Pb₂SnS₃ (space group Pmmn, no. 59) ((001) biaxial strain, ε = +1%) was studied in PET-OMAD-S (machine-learned potential), where its strain energy equals 2.223 meV atom⁻¹ and its mean biaxial stress (tension positive) equals 1.387 GPa.